| compound | space group | system | functional | result |
|---|---|---|---|---|
| trigonal Hf2ZrS3Se3 | No. 156 | +1.5% biaxial strain in the (0001) plane | GW (G₀W₀@PBE) | computed smallest direct gap 1.979 eV |
| Fe2P-type barium iodide | - | - | HSE06@PBE | computed bandgap energy 3.82 eV |